{"compound": "RhSr3C3P2N", "space_group": "Pm, #6", "method": "SCAN0", "calculated bandgap energy [eV]": 1.19}
{"compound": "Pb5GeO8", "space_group": "P-1, #2", "system": "+1% biaxial strain in the (001) plane", "method": "HSE06 hybrid DFT", "calculated bandgap energy [eV]": 3.26}
{"compound": "C7H10N2O2", "space_group": "P-1, #2", "method": "rVV10", "calculated bandgap energy [eV]": 4.21}
{"compound": "Cd5S3Te2", "space_group": "Imm2, #44", "system": "+1.5% biaxial strain in the (010) plane", "method": "r2SCAN meta-GGA", "remark": "doubtful: two programs disagree under PBEsol", "calculated bandgap energy [eV]": 0.71, "measured": "CdS0.6Te0.4 (alloy): optical gap 1.54 eV (film, direct allowed transition, Tauc plot)"}
{"compound": "molybdenum iridium nitride (Mo3IrN)", "space_group": "Pm-3m, #221", "method": "vdW-DF-C09", "calculated bandgap energy [eV]": 0.00}
{"compound": "hafnium molybdenum nitride (Hf3Mo4N7)", "space_group": "C2/m, #12", "method": "HSE06 hybrid DFT", "calculated bandgap energy [eV]": 0.00}
{"compound": "HgCu2SiS4", "space_group": "I-42m, #121", "method": "r2SCAN meta-GGA", "calculated bandgap energy [eV]": 0.70}
{"compound": "SrCu", "space_group": "R-3m", "method": "DFT (PBEsol)", "calculated bandgap energy [eV]": 0.00}